Calculations on InAlSO2 (space group P1, triclinic) with PBEsol yield a mean interatomic distance between sulfur and its 2 nearest neighbouring atoms of 2.403 angstrom. Calculations on Ba2HfZrSO5 (space group Imma, orthorhombic) with PBE yield a mean interatomic distance between sulfur and its 2 nearest neighbouring atoms of 2.583 angstrom. Calculations on BPSO3 (space group P1) with PBEsol yield a mean interatomic distance between sulfur and its 2 nearest neighbouring atoms of 1.992 angstrom. Calculations on monoclinic Ga2S3 (space group Cc, monoclinic) with PBE yield a mean interatomic distance between sulfur and its 2 nearest neighbouring atoms of 2.323 angstrom.